Mg$_2$NbPd$_3$ (101) surface in P4/mmm, #123, 14.1 Å thick by DFT (PBEsol) -> vacuum work function 3.99 eV
Y$_2$PtSi (001) surface in P2$_1$/m, #11, 14.6 Å thick by hybrid DFT (HSE06) -> vacuum work function 2.28 eV
BaScAs (101) surface in P4/nmm, #129, 7.9 Å thick by DFT (r2SCAN) -> vacuum work function 2.31 eV
Y$_3$PtPd$_2$Sn$_3$ (10$\bar{1}$0) surface in P$\bar{6}$2m, #189, 6.4 Å thick by DFT (PBEsol) -> vacuum work function 3.35 eV
Hf$_4$CN (110) surface in I4$_1$md, #109, 8.0 Å thick by optB88-vdW -> vacuum work function 3.40 eV
Sc$_4$CoPd$_2$Zn (10$\bar{1}$0) surface in R$\bar{3}$m, #166, 6.6 Å thick by DFT (r2SCAN) -> vacuum work function 3.38 eV
UMn$_4$P$_2$ (001) surface in P4$_2$/mnm, #136, 7.1 Å thick by DFT (r2SCAN) (remark: doubtful) -> vacuum work function 3.85 eV
ordered InP$_{0.25}$As$_{0.75}$ (11$\bar{2}$0) surface in R$\bar{3}$m, #166, 7.9 Å thick by hybrid DFT (HSE06) -> vacuum work function 4.88 eV
Ba2GaSe in Cmcm, (001) surface, 6.8 Å film by DFT (r2SCAN) -> vacuum work function 2.06 eV
GeSSe, As substituting for Se in a sheet, 8.33% As by optB88-vdW (remark: doubtful) -> vacuum work function 4.36 eV
Sc$_6$ZnAl$_5$ (010) surface in Cmmm, #65, 21.2 Å thick by hybrid DFT (HSE06) -> vacuum work function 3.84 eV
CoPtSe$_4$ in C2/m, #12, isolated sheet, 1 ML by rev-vdW-DF2 -> vacuum work function 5.63 eV
V$_4$Pd (010) surface in Fmmm, #69, 6.4 Å thick by r2SCAN+D3(BJ)-ATM -> vacuum work function 4.93 eV
ScS (scandium monosulphide) in P6$_3$/mmc, #194, (11$\bar{2}$0) face, 3.6 Å thick by DFT (LDA) -> vacuum work function 4.12 eV
W$_7$Ag (010) surface in Cmmm, #65, 6.6 Å thick by DFT (PBEsol) -> vacuum work function 4.89 eV
Sr2LaAg6 in P6/mmm, (10-10) surface, 14.2 Å film by DFT (r2SCAN) -> vacuum work function 3.18 eV
Ag$_2$WSe$_4$, $\mathrm{Ta_{W}}$ center in a sheet, site fraction 1/4 by rev-vdW-DF2 -> vacuum work function 5.64 eV
GdCoSi$_3$ (100) surface in I4mm, #107, 6.0 Å thick by hybrid DFT (HSE06) -> vacuum work function 4.11 eV
MnRhSb (110) surface in F$\bar{4}$3m, #216, 6.4 Å thick by WC -> vacuum work function 4.44 eV
CuTeSe (110) surface in P2$_1$3, #198, 8.9 Å thick by DFT (PBEsol) -> vacuum work function 5.03 eV
AuZn5 in P-62m, (10-10) surface, 8.2 Å film by DFT (PBEsol) -> vacuum work function 4.03 eV
MgHf$_5$Ir$_6$ (001) surface in Immm, #71, 6.5 Å thick by DFT (PBEsol) -> vacuum work function 4.49 eV
CsCl-type LaAg in Pm-3m, (110) surface, 15.9 Å film by DFT (r2SCAN) -> vacuum work function 2.85 eV
IrCo$_3$ (11$\bar{2}$0) surface in P$\bar{6}$m2, #187, 3.9 Å thick by DFT (PBEsol) -> vacuum work function 4.63 eV